DFT results

butanal adsorbed on bare TiN(100), coverage 0.86 per nm², intact by rev-vdW-DF2 => shortest bond from adsorbate O to surface Ti 1.84 Å